Simulation summary

platinum diselenide [No. 166]; r²SCAN+rVV10; modulus of rigidity 22.1 GPa; Young modulus 56.6 GPa; Poisson's ratio (μ) 0.28; density 8.63 g/cm³; bulk modulus B 31.6 GPa; universal anisotropy index (5G_V/GR + KV/KR − 6) 5.7; vs lab value: PtSe2 (P-3m1): density = 9.53 g/cm³
La₃CoAl₃Ge₂ [No. 189]; r²SCAN; Fermi-level DOS projected onto La 5d orbitals (per eV per La atom) 0.47; Fermi-level DOS projected onto La 4f orbitals (per eV per La atom) 0.039; Fermi-level DOS projected onto Co 3d orbitals (per eV per Co atom) 0.48; Fermi-level DOS projected onto Al 3p orbitals (per eV per Al atom) 0.13; Fermi-level DOS projected onto Ge 4s orbitals (per eV per Ge atom) 0.006; Fermi-level DOS projected onto Ge 4p orbitals (per eV per Ge atom) 0.080
ZrRuIrIn [No. 216]; r²SCAN; modulus of rigidity 104 GPa; Young modulus 266 GPa; Poisson's ratio (μ) 0.28; density 12.3 g/cm³; bulk modulus B 206 GPa; universal anisotropy index (5G_V/GR + KV/KR − 6) 0.09
Mn₂RhS₄ [No. 12]; r²SCAN; ωp 1.18 eV; square root of the mean-square Fermi velocity 2.31 ×10⁵ m/s; product of resistivity and mean free path 86.1 ×10⁻¹⁶ Ω m²; minimum plasma energy ħω_p 0.99 eV; largest principal plasma frequency 1.31 eV; electrical resistivity times electron mean free path (ρ·λ) for transport along the best axis 70.6 ×10⁻¹⁶ Ω m²